First-principles data

r²SCAN predicts that the (112) facet of UNiGa5 [P4/mmm] has a workfunction of 4.0 eV.